DFT results

With LDA, we obtain for CsKGeCl6 [F-43m] (remark: doubtful: it includes the strain energy of another functional's geometry) an energy of mixing from K2GeCl6 and Cs2GeCl6 in the I4/m structure of 8.113 meV/atom.